Calculated properties

transition-state theory on RPBE//r²SCAN+rVV10 gives the etch step (*O)3Si(CH3) + H2O(g) → (*O)3Si(OH) + CH4(g) (H2O replacing CH3) on α-cristobalite SiO2(101) with 4.9 Si-CH3 per nm² (lateral cell size: 1.63 nm²) (remark: r2SCAN+rVV10 missed its lab check on barriers) a decadic logarithm of the barrier-crossing frequency per vacant site in s⁻¹ from the gas at 1 Torr and 25 °C of -38.5, a decadic logarithm of the barrier-crossing frequency per vacant site in s⁻¹ from the gas at 1 Torr and 250 °C of -21.2 and a decadic logarithm of the barrier-crossing frequency per vacant site in s⁻¹ from the gas at 1 Torr and 600 °C of -11.9. transition-state theory on RPBE//r²SCAN+rVV10 gives the reaction SiH2Cl2(g) → SiH2Cl* + Cl* (dissociative adsorption; the two halves go to the two atoms of one dimer) at whichever two nearby dimer atoms give the lowest path (bare Si and bare Si) on clean Si(001)-(2×1) under −1.5% biaxial strain (2.29 nm² simulation cell) (remark: r2SCAN+rVV10 missed its lab check on barriers) a log10 of the number of barrier crossings per second per free site from the gas at 1 Torr, 400 °C of -1.4, a log10 of the number of barrier crossings per second per free site from the gas at 1 Torr, 600 °C of -0.8, a log10 of the number of barrier crossings per second per free site from the gas at 1 Torr, 800 °C of -0.3 and a log10 of the number of barrier crossings per second per free site from the gas at 1 Torr, 1000 °C of 0.0.